Computed values

[HSE12] hexagonal BaFe₄O₇ (P6₃/m), uniaxially strained by +1.5% along [1-100] (remark: not the ground state): net spin moment = 1.67 μ_B/atom
[HSE06 hybrid DFT] MnP-type MoAs: volume = 15.9 Å^3/atom